DFT results

[LAK on r²SCAN geometries] amorphous InGaZnO₄, O atom (bonded to 1 In, 1 Ga and 1 Zn; 2.06 Å from the defect) at interstitial H (charge -1; as a hydroxyl; nearest metals Ga at 2.4 Å, Zn at 2.7 Å, In at 2.7 Å, Ga at 2.9 Å and Ga at 3.0 Å) (remark: such values missed their lab check; a learned potential made the glass; metals trap two of the electrons, and in HSE06 such forms are almost never as stable as charge +1; includes a lasting rearrangement of the glass): C_Q (e²qQ/h) of ¹⁷O = 3.69 MHz